crystal, space group, theory, hole mass (harmonic mean over directions) [m_e], shear modulus (Hill average) [GPa], Young's modulus (Hill average) [GPa], elastic constant C11 [GPa], elastic constant C12 [GPa]
GaAl₄As₃P₂, R3m, GGA-PBEsol, 0.261, 42.73, 108.2, 141.8, 48.43